The complex formed by the H interstitial and the H interstitial (H_i–H_i) in h-BN (space group P6_3/mmc, #194) (experimental lattice constants, q = 0) was studied in r2SCAN meta-GGA (remark: such values missed their lab check), where its N 1s binding-energy shift from the defect-free crystal in the initial-state approximation (average of 2 atoms 2.4 Å from the defect center) equals 0.01 eV and its N 1s binding-energy shift from the defect-free crystal in the initial-state approximation (average of 4 atoms 2.5 Å from the defect center) equals -0.03 eV. As incorporated on the Ga sublattice (AsGa) in α-GaN (defect charge of +2) was studied in r2SCAN meta-GGA (remark: such values missed their lab check), where its N 1s binding-energy shift from the defect-free crystal in the initial-state approximation (average of 4 atoms 1.8 Å from the defect center) equals 1.94 eV. The complex formed by Si on the N site and Al incorporated on the Si sublattice (SiN–AlSi) in beta-Si3N4 (space group P6_3/m, #176) (q = +2, N site (3 × Si, 1.73 Å)) was studied in r2SCAN meta-GGA (remark: such values missed their lab check), where its N 1s BE(defective) − BE(pristine), initial state only, single atom, higher-valued of 2 kinds of site at 4.2 Å from the defect centre equals 1.18 eV. The complex formed by the H interstitial and a Si vacancy (H_i–V_Si) in sinoite (Si2N2O) (defect charge of -3) was studied in r2SCAN meta-GGA (remark: such values missed their lab check), where its defect-induced change in the 1s binding energy of one nitrogen atom 3.4 Å from the center of the defect (initial-state model, relative to the perfect crystal) equals -2.20 eV and its defect-induced change in the 1s binding energy of one nitrogen atom 3.5 Å from the center of the defect (initial-state model, relative to the perfect crystal) equals -1.49 eV.